{"compound": "cubic TlRbHgTe", "space_group": "F-43m, cubic", "method": "WC", "extinction coefficient at 193 nm": 0.800}
{"compound": "tetragonal CaHgF4", "space_group": "P4/mmm, tetragonal", "method": "HSE", "remark": "doubtful: two programs disagree under PBEsol", "extinction coefficient at 193 nm": 0.266}